Al atom dissolved interstitially in amorphous MgAl$_2$O$_4$, cell average, taking the minimum-energy configuration from each cell by DFT-r2SCAN (remark: not checked against measurements; a learned potential made the glass; a charge between them is left out, as it didn't stay on the guest) => (3+/+) CTL above the VBM 3.37 eV
zinc-blende carborundum, interstitial potassium by DD-RSH-CAM (remark: a lower state may be missing; this method missed its lab check) => (+/0) CTL above the VBM 2.13 eV, (+/0) CTL below the CBM 0.31 eV
β-trisilicon tetranitride (space group P6$_3$/m, #176), silicon on the nitrogen site, N site in a shell of 3 Si, mean radius 1.74 Å, charge states 0 and -1 with net moments of 1 μB and 0 μB respectively, the 0 state being metastable by DD-r2SCAN (remark: one charge is never the lowest (negative U)) => (0/-) CTL above the VBM 3.19 eV, (0/-) CTL below the CBM 3.76 eV
Ru substituting for W adjacent to V_S in free-standing monolayer 2H-WS$_2$ by r2SCAN+rVV10 + spin-orbit coupling (remark: such values missed their lab check) => (+/0) CTL above the VBM -0.02 eV, (+/0) CTL below the CBM 1.73 eV, (+1/0) transition level referenced to vacuum -5.74 eV, (0/-) CTL above the VBM 1.54 eV, (0/-) CTL below the CBM 0.17 eV, (0/-1) transition level referenced to vacuum -4.18 eV
monoclinic hafnium(IV) oxide, interstitial boron, net magnetization 1 μB (q = -2), 0 μB (q = -3), metastable geometry for q = -3 by HISS (remark: one charge is never the lowest (negative U); this method missed its lab check) => (2-/3-) CTL above the VBM 5.54 eV, (2-/3-) CTL below the CBM 1.03 eV
monoclinic hafnium zirconate (HfZrO$_4$) (space group P2$_1$, #4), gold at the zirconium position, atomically ordered alloy by DFT-HSE06 (remark: spin-orbit coupling matters here, and is left out; less sure for a partly filled d or f shell; a charge may not be stable; the host's gap may be too narrow) => (+/0) CTL above the VBM 1.33 eV, (+/0) CTL below the CBM 4.42 eV, (0/-) CTL above the VBM 1.47 eV, (0/-) CTL below the CBM 4.28 eV
3R-moly disulfide (space group R3m, #160), sodium at the molybdenum position by DFT-HSE06 (remark: a charge may not be stable) => (2-/3-) CTL above the VBM 1.25 eV, (2-/3-) CTL below the CBM 0.09 eV
wurtzite gallium mononitride, pair made of interstitial hydrogen and lithium at the gallium position, total magnetization (μB): 2 for q = +1, 1 for q = 0 by HISS (remark: this method missed its lab check) => (+/0) CTL above the VBM 0.46 eV, (+/0) CTL below the CBM 3.60 eV
α-quartz silicon(IV) oxide, lead at the silicon position, lowest-energy structure taken separately for each charge by DFT-HSE06 (remark: a doubtful state; not checked against measurements) => (-/2-) CTL above the VBM 4.94 eV, pressure derivative of the (-1/-2) level position above the valence-band maximum -5 meV/GPa, pressure dependence of the (-1/-2) level depth below E$_C$, d(E$_C$ − E$_T$)/dP 110 meV/GPa
baddeleyite (zirconium(IV) oxide), pair made of a native oxygen interstitial and chlorine at the oxygen position, lowest-energy structure taken separately for each charge by DFT-HSE06 (remark: not checked against measurements) => (-/2-) CTL above the VBM 5.14 eV, pressure derivative of the (-1/-2) level position above the valence-band maximum 11 meV/GPa, pressure dependence of the (-1/-2) level depth below E$_C$, d(E$_C$ − E$_T$)/dP -15 meV/GPa
diamond-cubic germanium (space group Fd$\bar{3}$m, #227), iridium at a substitutional site, total magnetization (μB): 1 for q = 0, 0 for q = -1 by DFT-HSE06 (remark: the spin is unsure) => (0/-) CTL above the VBM 0.49 eV, (0/-) CTL below the CBM 0.30 eV
bixbyite In2O3 (space group Ia-3), N on O's site next to a vacancy of In, in its lowest form at each charge by DFT-r2SCAN (remark: its two charges lie on unlike sites or axes; not checked against measurements) => (2+/0) CTL above the VBM 1.54 eV, pressure derivative of the (+2/0) level position above the valence-band maximum -5 meV/GPa, pressure dependence of the (+2/0) level depth below E$_C$, d(E$_C$ − E$_T$)/dP 39 meV/GPa